{"formula": "amorphous indium gallium zinc oxide with an atomic ratio of In:Ga:Zn = 2:3:1", "case": "In atom (bonded to 6 O at 2.05 to 2.50 Å), defect-free, melt-quenched sample 1", "xc": "r²SCAN", "remark": "such values missed their lab check, which had only other elements; a learned potential made the glass", "¹¹⁵In quadrupolar coupling constant C_Q [MHz]": 336, "asymmetry ηQ of the quadrupole coupling tensor": 0.48}
{"formula": "polar orthorhombic (Pca21) Hf0.5Zr0.5O2 with Al on 6.25% of the cation sites, Ge on 3.12% of the cation sites and compensating vacancies on 1.56% of the O sites", "case": "stress-free, one quasi-random Zr15Hf14Al2GeO63 cell, lowest unconstrained path found for polarization reversal in 32 formula units", "xc": "GGA-PBEsol", "remark": "not checked against measurements", "activation barrier for ferroelectric switching [meV per formula unit]": 22.3}
{"formula": "gaseous GeHI3", "case": "name: triiodogermane", "xc": "ωB97X-D3(BJ)", "distance between Ge and H [Å]": 1.525, "germanium–iodine distance (centre to ligand) [Å]": 2.470, "H-Ge-I bond angle (min.) [degrees]": 109, "largest H–Ge–I bond angle [degrees]": 110, "minimum bond angle θ(I–Ge–I) [degrees]": 109, "∠(I–Ge–I)_max [degrees]": 110}
{"formula": "acac ligand detachment from Rh(acac)3* to give Rh(acac)2* + acac* on Rh(111) with Si preadsorbed at 10.2 × 10¹⁴ atoms/cm²", "case": "1.57 nm² cell, acac: acetylacetonate", "xc": "harmonic transition-state theory on r2SCAN+rVV10//rev-vdW-DF2", "remark": "the same calculation in rev-vdW-DF2 missed its lab check on clean surfaces' barriers; the saddle is mainly another motion than the bond's breaking; the slab's lower magnetic state isn't used; may be too fast, as any rise to the separated fragments isn't counted", "base-10 logarithm of the forward reaction rate constant in s⁻¹ at 200 °C": 8.3, "base-10 logarithm of the forward reaction rate constant in s⁻¹ at 300 °C": 9.2, "base-10 logarithm of the forward reaction rate constant in s⁻¹ at 400 °C": 9.8, "log10 of the reaction probability per incident gas molecule at 300 °C": 0.0}
{"formula": "solid C8H22Cl2Ge3N2 (SMILES [CH3][Ge]([CH3])([CH3])[N]1CC[N]([Ge]([CH3])([CH3])[CH3])[Ge]1([Cl])[Cl])", "case": "molecular crystal, space group Pbcn, 4 formula units per primitive cell, hypothetical packing copied from the Si analogue", "xc": "rev-vdW-DF2", "remark": "this method missed its lab check on differences between like compounds; this functional's sublimation energies depend on the pseudopotentials", "static-lattice sublimation energy [kJ/mol]": 106.7, "Δ_subH at 298 K (approximated by static Δ_subE − 2RT) [kJ/mol]": 101.8, "intermolecular cohesive energy (molecules fixed in their crystal conformation) [kJ/mol]": 112.6, "negative of the monomer deformation energy in the crystal (−E_def) [kJ/mol]": -5.9}
{"formula": "clean ruthenium (0001) surface", "case": "reaction Ru(EtCp)2 → C14H17Ru* + H* (by C-H scission; Ru(EtCp)2 = bis(ethylcyclopentadienyl)ruthenium) at a full inhibitor layer of methanethiol (bound by MeSH → CH3S* + ½ H2; 6.3 per nm²), simulation cell cross-section 1.57 nm²", "xc": "rev-vdW-DF2//r2SCAN+rVV10", "remark": "not checked against measurements; a spectator ligand has slipped on or left its metal; the inhibitors move aside, over an unknown barrier", "transition-state level, with the zero of energy at the separated reactants [eV]": 3.13, "barrier height measured from the adsorbed state [eV]": 3.61, "inhibitor-induced shift in transition-state energy (inhibited minus uninhibited surface, each at its best site) [eV]": 4.97, "energy of the adsorbed products relative to the separated reactants [eV]": 2.89}
{"formula": "Si2N2O", "sg": "Cmc21", "case": "Mg migration by the interstitial mechanism, path: the lowest for long-range travel along one line, charge +2", "xc": "HSE", "remark": "not checked against measurements", "lowest principal component of the activation elastic dipole tensor, transition state minus the orientation average of the ground state (positive if the crystal expands) [eV]": 1.8, "intermediate principal component of the activation elastic dipole, saddle point minus orientation-averaged ground state (positive if it expands the crystal) [eV]": 7.9, "ΔP_max, largest principal elastic dipole of the transition state after subtracting the orientation-averaged ground-state dipole (positive for dilatation of the crystal) [eV]": 13.7}
{"formula": "reaction H2* → 2 H* on Si-terminated C54-TiSi2(111) precovered with 8.8 Si per nm²", "case": "cell cross-section 1.36 nm^2", "xc": "optB88-vdW//rev-vdW-DF2", "remark": "the same calculation in rev-vdW-DF2 missed its lab check on clean surfaces' barriers; DFT didn't follow the whole path; it binds differently on the clean surface", "transition-state energy relative to that on the clean surface, both referenced to the gas phase [eV]": 0.54}
{"formula": "GeCl4 adsorbed on bare RuAl(110)", "case": "coverage 1.00 per nm², reacted: split into GeCl (on Ru) and 3 × Cl (on Al and Ru), 3 Ge-Cl bonds opened", "xc": "rev-vdW-DF2", "shortest interfacial Ge-Ru bond, adsorbate Ge to substrate Ru [Å]": 2.33}
{"formula": "polar orthorhombic (Pca21) ZrO2 with Y on 3.12% of the cation sites and Nb on 3.12% of the cation sites", "case": "stress-free, one quasi-random Zr30YNbO64 cell, uniform polarization reversal with the polar and spacer layers swapping roles", "xc": "GGA-PBEsol", "remark": "not checked against measurements", "ΔE between final and initial polarization states, E_final − E_initial, with dopants kept on their original sites [meV per formula unit]": 0.1, "half the switched polarization along c [μC/cm2]": 54.1}
{"formula": "the gas-phase dissociation B(allyl)Me2 → BMe2 + allyl", "xc": "PBE0-D3(BJ)//ωB97X-D3(BJ)", "remark": "not checked against measurements", "D_0 [eV]": 3.55}
{"formula": "Y-doped t-HfO₂ (P42/nmc, 6.25% cation substitution, 1.56% of O sites vacant for charge compensation, dopants filling successive cation planes normal to the polar-phase c axis)", "case": "no applied stress or strain, modeled with a Hf₃₀Y₂O₆₃ cell", "xc": "HSE", "remark": "not checked against measurements; the tetragonal cell is distorted, and is tetragonal only on average", "pseudocubic lattice parameter, shortest axis [Å]": 5.088, "intermediate pseudo-cubic cell parameter [Å]": 5.095, "largest of the three pseudocubic cell lengths [Å]": 5.160}
{"formula": "SrTiO₃ (perovskite, 4 f.u.) with Sc-for-Ti substitution (×1) and interstitial H (×1)", "case": "most stable configuration found, fully relaxed, P1 symmetry, pseudocubic a ≤ b ≤ c", "xc": "DFT-LDA", "remark": "not checked against measurements; omits the quantum motion that keeps real SrTiO3 non-polar; includes local shifts around the defects", "average polar shift of Ti in the a direction [Å]": 0.001, "mean Ti polar displacement ⟨ub⟩ [Å]": 0.037, "average polar displacement of Ti along c [Å]": 0.086}
{"formula": "an isolated pair of neutral Ag and Ir atoms", "case": "lowest electronic state found, relative to the separate atoms", "xc": "scalar-relativistic ωB97M-V", "remark": "not checked against measurements; lacks spin-orbit coupling, which matters here", "interaction energy at a separation of 1.1 Å [eV]": 168.4, "interaction energy at a separation of 1.2 Å [eV]": 108.3, "interaction energy at a separation of 1.3 Å [eV]": 69.82, "interaction energy at a separation of 1.4 Å [eV]": 44.93, "interaction energy at a separation of 1.5 Å [eV]": 28.83, "interaction energy at a separation of 1.6 Å [eV]": 18.35}
{"formula": "amorphous form of InGaZnO₄", "case": "In atom (bonded to 5 O; 3.91 Å from the defect) at interstitial H (charge -1; as H on metal; nearest metals Zn at 1.8 Å, In at 2.0 Å, Ga at 2.8 Å, Ga at 3.1 Å and In at 3.2 Å)", "xc": "r²SCAN", "remark": "not checked against measurements; a learned potential made the glass; usually not the lowest form at this charge; without the cell's charged background, about 0.2 eV higher per unit of positive charge; with the core hole its sign may differ", "In 1s BE shift (initial state only) vs. mean In BE of the defect-free film [eV]": -0.36, "initial-state In 1s core-level binding energy shift relative to the same atom in the defect-free structure [eV]": 0.04}
{"formula": "bond scission of adsorbed SiH(CH₃)₃ that gives Si(CH₃)₃* and H* on copper (111)", "xc": "harmonic transition-state theory on optB88-vdW//rev-vdW-DF2", "remark": "the same calculation in rev-vdW-DF2 missed its lab check on barriers", "base-10 logarithm of the forward reaction rate constant in s⁻¹ at 200 °C": 8.7, "base-10 logarithm of the forward reaction rate constant in s⁻¹ at 300 °C": 9.3, "base-10 logarithm of the forward reaction rate constant in s⁻¹ at 400 °C": 9.7, "log₁₀(k_−1/s⁻¹), reverse step, per site with θ = 1 for each reacting adsorbate, T = 300 °C": 9.6, "log10 of the reaction probability per incident gas molecule at 300 °C": -0.9}